Simulation summary

MEAM (force field) gives CoNi$_{4}$Al$_{5}$ (C2/m) (remark: doubtful: it relaxed to a cell whose proportions differ from the given one's by over 8%) a lowest zone-centre optic mode frequency (negative when imaginary) of 123.4 1/cm.
SevenNet-l3i5 (machine-learned potential) predicts that La$_{3}$Ni$_{2}$Ge$_{2}$ (Immm) has a lowest zone-centre optic mode frequency (negative when imaginary) of 37.06 1/cm.
PET-OMat-S (machine-learned potential) predicts that Ti$_{4}$SnC$_{2}$Se (P$\bar{6}$m2) has a lowest zone-centre optic mode frequency (negative when imaginary) of 85.25 1/cm.
MACE-MPA-0 (machine-learned potential) gives Ti2Zn5Si (Pbam) a lowest zone-centre optic mode frequency (negative when imaginary) of 70.35 1/cm.
GGA-PBEsol gives ordered In$_{0.6}$Ga$_{0.4}$P$_{0.4}$Sb$_{0.6}$ (R3m) a lowest zone-centre optic mode frequency (negative when imaginary) of 26.74 1/cm.
GGA-PBEsol gives SrRh$_{2}$Zn (R$\bar{3}$m) a lowest zone-centre optic mode frequency (negative when imaginary) of 49.62 1/cm.
SevenNet-l3i5 (machine-learned potential) gives MgY$_{3}$N (R$\bar{3}$c) (remark: doubtful) a lowest zone-centre optic mode frequency (negative when imaginary) of 22.76 1/cm.
GGA-PBEsol predicts that MgTl$_{2}$SiTe$_{4}$ (I$\bar{4}$2m) has a lowest zone-centre optic mode frequency (negative when imaginary) of 27.62 1/cm.
GGA-PBEsol predicts that Ni$_{6}$Ga$_{8}$Al (R$\bar{3}$) has a lowest zone-centre optic mode frequency (negative when imaginary) of 89.02 1/cm.
GGA-PBEsol gives Ba$_{6}$PdAg$_{5}$ (Cmmm) a lowest zone-centre optic mode frequency (negative when imaginary) of 27.77 1/cm.
PET-MAD-S 1.6+D3(BJ) (machine-learned potential) gives YInSe$_{3}$ (R3m) a lowest zone-centre optic mode frequency (negative when imaginary) of 31.21 1/cm.
EAM (force field) predicts that TiMoCu (P4/nmm) has a lowest zone-centre optic mode frequency (negative when imaginary) of 107.2 1/cm.
MACE-MPA-0 (machine-learned potential) gives SrBiO$_{2}$Cl (P2$_{1}$/m) a lowest zone-centre optic mode frequency (negative when imaginary) of 60.27 1/cm.
GGA-PBEsol gives BaRuCoO5 (C2/c) (remark: doubtful) a lowest zone-centre optic mode frequency (negative when imaginary) of 38.04 1/cm.
GGA-PBEsol gives Ba$_{2}$Rh (P$\bar{3}$m1) a lowest zone-centre optic mode frequency (negative when imaginary) of 10.96 1/cm.
GGA-PBEsol predicts that ScAgSnS$_{3}$ (Cmcm) has a lowest zone-centre optic mode frequency (negative when imaginary) of -25.33 1/cm.
PET-OMat-S (machine-learned potential) gives Ta$_{2}$V$_{2}$CN$_{3}$ (P3m1) a lowest zone-centre optic mode frequency (negative when imaginary) of 48.47 1/cm.
SevenNet-l3i5 (machine-learned potential) gives RhTeS2 (R-3m) a lowest zone-centre optic mode frequency (negative when imaginary) of 38.94 1/cm.
GGA-PBEsol predicts that TaNb2 (I4/mmm) has a lowest zone-centre optic mode frequency (negative when imaginary) of 149.5 1/cm.
PET-OMAD-S (machine-learned potential) gives Sc$_{5}$CN$_{4}$ (I4/m) a lowest zone-centre optic mode frequency (negative when imaginary) of 245.1 1/cm.
PET-OMat-S (machine-learned potential) predicts that Zr$_{5}$Ag (P4/mmm) has a lowest zone-centre optic mode frequency (negative when imaginary) of 65.62 1/cm.
GGA-PBEsol gives Cs$_{5}$AuAs$_{2}$ (R$\bar{3}$m) a lowest zone-centre optic mode frequency (negative when imaginary) of 29.59 1/cm.
GGA-PBEsol gives Ba3In2Ge4 (C2/m) a lowest zone-centre optic mode frequency (negative when imaginary) of 50.99 1/cm.
GGA-PBEsol predicts that ScPd$_{2}$Ga (P6$_{3}$/mmc) has a lowest zone-centre optic mode frequency (negative when imaginary) of 65.20 1/cm.